First-principles data

r²SCAN+rVV10 gives initially bare bixbyite In2O3(111), after adsorbing 5.1 HF per nm² (1.78 nm² cell) (remark: a rebuilt layer, which a real surface needn't reach) an initial mean Bader charge on lifted surface O with 1 bonds to added H of -1.28 e, an average Bader charge after modification on lifted surface O bonded to 1 added H of -1.26 e, a mean interatomic distance r(O–In) in the unmodified structure for back bonds that remain intact when surface O binds 1 added H and is lifted of 2.087 Å and a mean d(O–In) of intact back bonds after modification (lifted surface O bearing 1 added H) of 2.200 Å. r²SCAN+rVV10 gives initially bare amorphous HfO2, after adsorbing 10.0 HF per nm² (1.20 nm² cell) (remark: a rebuilt layer, which a real surface needn't reach; one patch of a glass that a learned potential made) an initial mean Bader charge on lifted surface O with 2 bonds to added H of -1.31 e, an average Bader charge after modification on lifted surface O bonded to 2 added H of -1.25 e, a mean interatomic distance r(O–Hf) in the unmodified structure for back bonds that remain intact when surface O binds 2 added H and is lifted of 2.259 Å and a mean d(O–Hf) of intact back bonds after modification (lifted surface O bearing 2 added H) of 2.243 Å. r²SCAN+rVV10 predicts that hydroxylated α-quartz SiO2(0001) with 9.7 geminal silanols per nm², after adsorption of 4.2 HF per nm² (cell area 1.44 nm²) (remark: a rebuilt layer, which a real surface needn't reach) has an initial-state mean Bader charge of the surface oxygen atoms that go on to bond 1 added H of -1.69 e, a mean Bader charge of surface O bonded to 1 added H, after modification of -1.50 e, a starting mean length of the surviving O–Si back bonds at surface O to which 1 added H will be bonded of 1.612 Å and a post-modification average O–Si back-bond distance (unbroken bonds) at surface O sites with 1 added H of 1.597 Å. r²SCAN+rVV10 predicts that the reconstructed clean β-Ga2O3(010) surface after adsorption of 7.3 HF molecules per nm² (cell area 1.37 nm²) (remark: a rebuilt layer, which a real surface needn't reach) has an initial-state mean Bader charge of the surface gallium atoms that go on to bond 1 added F of 1.92 e, a mean Bader charge of surface Ga bonded to 1 added F, after modification of 2.03 e, a starting mean length of the surviving Ga–O back bonds at surface Ga to which 1 added F will be bonded of 1.953 Å and a post-modification average Ga–O back-bond distance (unbroken bonds) at surface Ga sites with 1 added F of 1.887 Å. r²SCAN+rVV10 gives the initially bare InP(110) surface at HF coverage of 4.1 nm⁻² (cell area 1.47 nm²) (remark: a rebuilt layer, which a real surface needn't reach) an initial-state mean Bader charge of the surface phosphorus atoms that go on to bond 1 added H of -0.83 e, a mean Bader charge of surface P bonded to 1 added H, after modification of -0.08 e, a starting mean length of the surviving P–In back bonds at surface P to which 1 added H will be bonded of 2.524 Å and a post-modification average P–In back-bond distance (unbroken bonds) at surface P sites with 1 added H of 2.569 Å. r²SCAN+rVV10 gives TiN (100) surface, bare before adsorption, with 8.4 × 10¹⁴ Br atoms/cm² adsorbed (cell area 0.71 nm²) an initial-state mean Bader charge of the surface titanium atoms that go on to bond 1 added Br of 1.84 e, a mean Bader charge of surface Ti bonded to 1 added Br, after modification of 1.96 e, a starting mean length of the surviving Ti–N back bonds at surface Ti to which 1 added Br will be bonded of 2.092 Å and a post-modification average Ti–N back-bond distance (unbroken bonds) at surface Ti sites with 1 added Br of 2.150 Å. r²SCAN+rVV10 predicts that platinum (111) surface, bare before adsorption, with 11.2 × 10¹⁴ Cl atoms/cm² adsorbed (cell area 0.80 nm²) (remark: a rebuilt layer, which a real surface needn't reach; r2SCAN+rVV10's magnetism here may be an artefact) has an initial mean Bader charge on lifted surface Pt with 4 bonds to added Cl of -0.06 e and an average Bader charge after modification on lifted surface Pt bonded to 4 added Cl of 0.74 e. r²SCAN+rVV10 predicts that F-containing a-Al2O3 after O → 2 F exchange at 1.8 O/nm² (rearranged structure) (cell area 1.11 nm²) (remark: a rebuilt layer, which a real surface needn't reach; one patch of a glass that a learned potential made) has an initial mean Bader charge on lifted surface Al with 2 bonds to added F of 2.58 e, an average Bader charge after modification on lifted surface Al bonded to 2 added F of 2.60 e, a mean interatomic distance r(Al–O) in the unmodified structure for back bonds that remain intact when surface Al binds 2 added F and is lifted of 1.755 Å and a mean d(Al–O) of intact back bonds after modification (lifted surface Al bearing 2 added F) of 1.781 Å. r²SCAN+rVV10 gives hydroxylated rutile SnO2(110), with 4.7 terminal OH and 4.7 bridging OH per nm², after adsorbing 6.2 HF per nm² (cell area 1.29 nm²) (remark: sensitive to the slab's thickness) an initial mean Bader charge on lifted surface O with 2 bonds to added H of -1.24 e and an average Bader charge after modification on lifted surface O bonded to 2 added H of -1.23 e. r²SCAN+rVV10 predicts that germanium (100) surface, initially bare with p(2×2) buckled dimers, with 0.8 × 10¹⁴ O atoms/cm² adsorbed (cell area 1.28 nm²) (remark: a rebuilt layer, which a real surface needn't reach) has an initial-state mean Bader charge of the surface germanium atoms that go on to bond 1 added O of 0.07 e, a mean Bader charge of surface Ge bonded to 1 added O, after modification of 0.72 e, a starting mean length of the surviving Ge–Ge back bonds at surface Ge to which 1 added O will be bonded of 2.485 Å and a mean Ge–Ge back-bond length after modification, intact back bonds of surface Ge bonded to 1 added O of 2.513 Å. r²SCAN+rVV10 gives initially bare cubic TaN(100), after adsorbing 15.6 Cl per nm² (0.77 nm² cell) (remark: a rebuilt layer, which a real surface needn't reach; r2SCAN+rVV10's magnetism here may be an artefact; the slab may be too thin; the starting surface has a lower form) an initial-state mean Bader charge of the surface tantalum atoms that go on to bond 1 added Cl of 1.94 e, a mean Bader charge of surface Ta bonded to 1 added Cl, after modification of 2.07 e, a starting mean length of the surviving Ta–N back bonds at surface Ta to which 1 added Cl will be bonded of 2.191 Å and a post-modification average Ta–N back-bond distance (unbroken bonds) at surface Ta sites with 1 added Cl of 2.194 Å. r²SCAN+rVV10 gives hydroxylated anatase TiO2(001) with 4.7 × 10¹⁴ terminal OH cm⁻² and 0.8 × 10¹⁴ adsorbed HF cm⁻² (cell area 1.28 nm²) (remark: a rebuilt layer, which a real surface needn't reach) an initial-state mean Bader charge of the surface titanium atoms that go on to bond 1 added F of 2.32 e, a mean Bader charge of surface Ti bonded to 1 added F, after modification of 2.34 e, a starting mean length of the surviving Ti–O back bonds at surface Ti to which 1 added F will be bonded of 1.958 Å and a post-modification average Ti–O back-bond distance (unbroken bonds) at surface Ti sites with 1 added F of 1.966 Å.